Simulation summary

compound, space group, case, method, remark, result
diamond-cubic germanium, -, "nitrogen substitutional paired with the hydrogen interstitial, energetically preferred configuration in each charge state", HSE06 hybrid DFT, "unreliable, as a carrier is only weakly bound; a charge isn't stable at this strain", "Fermi level above EV at which the stable charge state changes between 0 and -1, for a hydrostatic volume change of +1.5% 0.688 eV; charge transition level ε(0/-1) relative to the VBM at +2% biaxial strain in the (001) plane, most favorable defect orientation 0.464 eV; (0/-1) charge transition level above the VBM at -1% strain under uniaxial stress along [110], most favorable defect orientation 0.693 eV; (0/-1) charge transition level above the VBM at +1% strain under uniaxial stress along [110], most favorable defect orientation 0.690 eV"
a-SiO2 (4.1 OH/nm²), -, "reaction O-H* + Hf(NMe2)4 → O-Hf(NMe2)3* + HNMe2 (Hf(NMe2)4 = tetrakis(dimethylamido)hafnium) at a full inhibitor layer of benzotriazole (bound by benzotriazole + OH* → C6H4N3* + H2O; 2.1 per nm²), 1.45 nm² surface unit cell", r²SCAN+rVV10, one patch of a glass that a learned potential made; the slab has a lower form, Bader charge of the reacting Hf atom at the transition state 2.45 e; Bader charge of the reacting N atom at the transition state -1.25 e
gas-phase dissociative electron attachment e⁻ + SiH3(nPr) → SiH3⁻ + nPr, -, -, B2GP-PLYP-D3(BJ)//ωB97X-D3(BJ), not checked against measurements, thermochemical onset at 0 K 2.28 eV
cubic indium sesquioxide, -, "oxygen self-interstitial, total spin moment of 1 μB in the -1 charge state and 0 μB in the -2 charge state", HISS, one charge is never the lowest (negative U), ΔQ (-1/-2) 3.74 amu^½ Å; ΔR_max between charge states -1 and -2 0.25 angstrom
Pt(MeCp)Me3 adsorbed on bare C54-TiSi2(001), -, "coverage 0.64 per nm², intact", r²SCAN+rVV10, "not checked against measurements; partly dissociated, with a bond stretched by over 18%; the thin slab distorts; the surface is metastable, as it has a lower form; at best metastable, as a reacted form is lower in r2SCAN+rVV10", adsorbate binding energy Eb (more negative = stronger binding) -3.00 eV
"NH2/NH-terminated amorphous Si3N4 (4.3 NH2/nm², 4.3 NH/nm²)", -, "reaction N-H* + Hf(NEtMe)4 → N-Hf(NEtMe)3* + HNEtMe (Hf(NEtMe)4 = tetrakis(ethylmethylamido)hafnium), 2.33 nm² supercell, gas pressure 10 Pa", transition-state theory on ωB97M-V//r²SCAN+rVV10, r2SCAN+rVV10 missed its lab check on sticking probabilities; its edge-sharing tetrahedra may be unusually reactive; one patch of a glass that a learned potential made; the slab has a lower form, "log10(r_net / s⁻¹) per site at 150 °C, competing reactions neglected 4.0; log10(r_net / s⁻¹) per site at 250 °C, competing reactions neglected 2.7; log10(r_net / s⁻¹) per site at 350 °C, competing reactions neglected 1.5; log10(r_net / s⁻¹) per site at 450 °C, competing reactions neglected 0.6"
Cl at the symmetric (10-11)[1-210] tilt GB in Ru (hcp), -, "on Ru sites, solute coverage 1.52 atoms/nm²", LAK + Landauer transport, the same calculation in r2SCAN missed its lab check on pure metals' clean boundaries; may not be converged, impurity-induced excess boundary resistance (resistance × area) 0.175 fΩ m²; specific resistance 0.463 fΩ m²; electron reflection coefficient R (mean) 43.0 %; Landauer conductance per unit cross-sectional area 0.9283 ×10¹⁵ S/m²
a-InGaZnO (In:Ga:Zn = 5:1:3), -, "O atom (bonded to 2 In and 2 Zn; 3.21 Å from the defect) at an O vacancy (charge +2; the missing O was bonded to 3 In; nearest metals In at 2.1 Å, In at 2.4 Å, In at 2.5 Å, Ga at 3.1 Å and Zn at 3.5 Å)", r2SCAN meta-GGA, such values missed their lab check; a learned potential made the glass, nuclear quadrupole coupling constant C_Q of ¹⁷O -2.52 MHz; quadrupolar asymmetry 0.89
bare monoclinic ZrO2(-111), -, "Cl atom (bonded to 2 Zr of the surface) of the adsorbed product of the step MoO2Cl2 → MoO2Cl* + Cl*, coverage 0.75 per nm²", PBEsol ΔSCF on r²SCAN+rVV10 geometries, not checked against measurements; the product may have lower forms, Cl 2p3/2 binding energy minus that of Cl bonded to Mo in gaseous MoO2Cl2 -3.28 eV
ruthenium monoaluminide, Pm-3m, "freestanding 0.75-nm-thick (100)-oriented thin film, 5 atomic layers, Al-terminated on both sides, ordered O adlayer of 5.6 atoms/nm² on the top surface, T = 300 K, transport along [010]", PBEsol on rescaled r²SCAN geometries, not checked against measurements, ballistic Landauer conductance per unit width at μ − EF = -0.2 eV 5.55 G₀/nm; ballistic Landauer conductance per unit width at μ − EF = -0.1 eV 5.95 G₀/nm; ballistic Landauer conductance per unit width at μ − EF = +0.1 eV 4.57 G₀/nm; ballistic Landauer conductance per unit width at μ − EF = +0.2 eV 3.87 G₀/nm
monoclinic HfO2, P21/c, "interstitial Ir, net spin 1 μB at charge 0 and 0 μB at charge -1, in a metastable form at charge 0", HSE06 hybrid DFT, one charge is never the lowest (negative U); such values missed their lab check, "Franck–Condon energy EFC in final charge state 0, from the ground-state geometry of initial charge state -1 1.03 eV; S (q = 0, from the q = -1 geometry) 30; effective phonon energy ħΩ in charge state 0, along the 0/-1 configuration coordinate 29 meV; Franck–Condon energy EFC in final charge state -1, from the ground-state geometry of initial charge state 0 1.12 eV; S (q = -1, from the q = 0 geometry) 31; effective phonon energy ħΩ in charge state -1, along the 0/-1 configuration coordinate 30 meV"
"P42/nmc Hf0.5Zr0.5O2 containing 12.5 cation% Gd, 6.25 cation% Ti and compensating vacancies on 3.12% of O sites", -, "fully relaxed Hf13Zr13Gd4Ti2O62 supercell, one special quasi-random structure", r²SCAN+rVV10, "the tetragonal cell is distorted, and is tetragonal only on average", effective coordination number (ECN) of Ti 4.6; average bond length of Ti 1.910 angstrom; effective coordination number (ECN) of O 3.3; average bond length of O 2.138 angstrom
amorphous Ga2O3, -, "Ga atom (bonded to 4 O; 2.38 Å from the defect) at an O vacancy holding one H (charge -1; as H on metal; the missing O was bonded to 4 Ga; nearest metals Ga at 1.2 Å, Ga at 1.5 Å, Ga at 3.2 Å, Ga at 3.4 Å and Ga at 3.4 Å)", r2SCAN meta-GGA, "not checked against measurements; a learned potential made the glass; metals trap two of the electrons, and in HSE06 such forms are almost never as stable as charge +1; without the cell's charged background, about 0.2 eV higher per unit of positive charge; with the core hole its sign may differ", "initial-state chemical shift of the Ga 1s binding energy from its mean in the defect-free film -0.01 eV; Ga 1s binding energy shift without final-state effects, relative to the same atom in the absence of the defect -0.04 eV"
amorphous In-Ga mixed oxide with a molar In-to-Ga ratio of 1:5, -, "In atom (neighbours O at 2.08, 2.09, 2.10, 2.31, 2.44 and 2.61 Å; nearest metal Ga at 3.11 Å; 6.82 Å from the defect) at an O vacancy holding one H (charge 0; as H on metal; the missing O was bonded to 3 Ga; nearest metals Ga at 1.6 Å, Ga at 1.9 Å, Ga at 2.3 Å, Ga at 3.4 Å and Ga at 3.6 Å)", r2SCAN meta-GGA, a learned potential made the glass; this form is never the stable one in HSE06, l = 0 component of the spin population in the atom's PAW augmentation sphere 0.002 electrons; on-site p spin magnetisation within the PAW radius 0.001 electrons; local d spin magnetization in the PAW sphere 0.001 electrons
bare W(110), -, "reaction MoCl5 → MoCl4* + Cl* at a full inhibitor layer of p-toluidine (bound by toluidine → C7H8N* + ½ H2; 2.0 per nm²), less one molecule per cell,, 1.48 nm² cell, gas at 10 Pa", transition-state theory on rev-vdW-DF2//r²SCAN+rVV10, "not checked against measurements; from a constrained structure, not a true saddle; other bonds change too; the product can fall back, so it assumes a further step that takes 1 s; with estimated vibrations", "log10(r_net / s⁻¹) per site at 250 °C, competing reactions neglected 1.4; log10(r_net / s⁻¹) per site at 400 °C, competing reactions neglected 1.3; log10(r_net / s⁻¹) per site at 550 °C, competing reactions neglected 1.3"
Au_5/ML-MoS2 (ML = monolayer), -, most favorable lying-down configuration, r²SCAN+rVV10, the program warned about an electronic state; the flat form isn't level, "shortest Au-Au distance in the cluster 2.64 angstrom; distance to the nearest surface S atom 2.40 angstrom; cluster net charge from Bader analysis 0.08 e; ms of the cluster (Hirshfeld, net) 0.6 Bohr magnetons; metal–support adhesion energy of the whole cluster, with the free cluster held in its adsorbed shape (positive if bound) 2.46 eV"
a-InGaZnO (In:Ga:Zn = 3:2:1), -, O atom (of those within 4 Å) whose 1s level changes most at an O vacancy (charge +2), HSE06 on r²SCAN geometries, such values missed their lab check; a learned potential made the glass; some sites include a lasting rearrangement of the glass, mean absolute nuclear quadrupole coupling constant C_Q of oxygen-17 across 8 sites 4.11 MHz; lowest absolute value of C_Q(¹⁷O) across 8 sites 2.11 MHz; highest absolute value of C_Q(¹⁷O) across 8 sites 5.70 MHz; SD (1σ) of abs(C_Q) for ¹⁷O over 8 sites 1.33 MHz
a-InGaZnO (In:Ga:Zn = 3:1:2), -, "O atom (bonded to 4 In at 2.12 to 2.22 Å), defect-free, melt-quenched sample 7", r2SCAN meta-GGA, such values missed their lab check; a learned potential made the glass, nuclear quadrupole coupling constant C_Q of ¹⁷O -2.00 MHz; quadrupolar asymmetry 0.72
SiCl2SiCl3* dissociation into SiCl3* and SiCl2* on the Co/Si-terminated CoSi2(110) surface, -, -, harmonic transition-state theory on optB88-vdW//rev-vdW-DF2, the same calculation in rev-vdW-DF2 missed its lab check on barriers, "log10 of the rate constant of the forward reaction in s⁻¹ at 200 °C 5.5; log10 of the rate constant of the forward reaction in s⁻¹ at 300 °C 6.7; log10 of the rate constant of the forward reaction in s⁻¹ at 400 °C 7.6; log10 of the site-normalized backward rate constant in s⁻¹ at unit coverages, 300 °C 3.4"
gas-phase dissociative electron attachment e⁻ + PCl2(OEt) → PCl2 + OEt⁻, -, -, B2GP-PLYP-D3(BJ)//ωB97X-D3(BJ), not checked against measurements, thermochemical onset at 0 K 2.13 eV
gas-phase dissociation Te(SiMe3)F → Te(SiMe3) + F, -, -, r²SCAN-D4//ωB97X-D3(BJ), not checked against measurements, ΔE_diss(0 K) 3.40 eV
the aqueous cleavage of the Si-Cl bond of Si(SiH3)3-Cl (a cluster model of silicon after a halogen's etch) by F⁻, -, "2 further explicit waters, etchant at 1 mol/L, associative path", PBE0-D3(BJ)/SMD//B3LYP-D4, this method missed its lab check, "G_rel of the reactant complex (RC) at 25 °C, with the infinitely separated reactants set to zero 31.2 kJ/mol; ΔG(separated reactants → intermediate adduct) at 25 °C -25.8 kJ/mol; relative Gibbs energy of the post-reaction complex (25 °C, separated reactants as zero) -39.2 kJ/mol"
diamond cubic Si, Fd-3m, "S on Si's site next to Zn on Si's site, charge 0, atom: Si with 1 S at 2.34 Å and 3 Si at 2.35 to 2.37 Å, 2.3 Å from the defect", HSE06 ΔSCF on r²SCAN geometries, such values missed their lab check; one k-point can split like atoms by about 0.3 eV; the frozen core may make Si's shifts 10 to 20% too large, Si 2p XPS chemical shift relative to the defect-free host 1.10 eV
free-standing h-BN monolayer with one B vacancy and one Cl atom on its surface, -, -, transition-state theory on rev-vdW-DF2 on r²SCAN+rVV10 geometries, "not checked against measurements; rough, by a factor of ten or more; no tunnelling", "base-10 logarithm of the through-sheet barrier-crossing rate in s⁻¹ (from the landing position, 25 °C) -18.8; base-10 logarithm of the through-sheet barrier-crossing rate in s⁻¹ (from the landing position, 400 °C) -1.5"